* Mn₃Ni in I4/mmm, tetragonal: r2SCAN meta-GGA ΔEf -0.13 eV per atom
* TiSn₃O₅ in C2/c, monoclinic: r2SCAN+rVV10 ΔEf -2.05 eV per atom
* ScSi₃N₅ in P2₁/m, monoclinic: r2SCAN meta-GGA ΔEf -1.41 eV per atom
* YSi₅ in R3̄m, rhombohedral: r2SCAN meta-GGA ΔEf -0.28 eV per atom
* BaTaAg in P63/mmc: r2SCAN meta-GGA ΔEf 0.93 eV per atom
* Co₂IrBi in P3̄, trigonal: r2SCAN+rVV10 ΔEf 0.13 eV per atom
* BiFe₃O₆ in Pc, monoclinic: r2SCAN+U ΔEf -1.59 eV per atom
* MnP-type NiGe: r2SCAN meta-GGA ΔEf -0.26 eV per atom
* CaIrO₄ in C2/c, monoclinic: r2SCAN meta-GGA ΔEf -1.56 eV per atom
* ZnZrO₃ in P2₁, monoclinic: r2SCAN meta-GGA ΔEf -2.85 eV per atom
* Zn₃Cr₂O₈ in Cmce, orthorhombic: r2SCAN+U ΔEf -1.70 eV per atom
* GaAlO₃ in R3c, rhombohedral: r2SCANh ΔEf -2.71 eV per atom
* Mn₂CoZn in P4mm, tetragonal: r2SCAN meta-GGA ΔEf -0.11 eV per atom
* LiMoO₃ in Cc, monoclinic: r2SCAN+U ΔEf -2.09 eV per atom
* Y2ScAlO6 in P21/c: r2SCAN meta-GGA ΔEf -3.73 eV per atom
* Ti₃Cr₃GaGe₂ in P6̄, hexagonal: r2SCAN meta-GGA ΔEf -0.37 eV per atom